r²SCAN run on Al3HfRh4 (R-3m), (11-20) surface, outermost layer Al3HfRh4, subsurface Al3HfRh4 finished: tensile surface stress averaged over directions = 4.5 N/m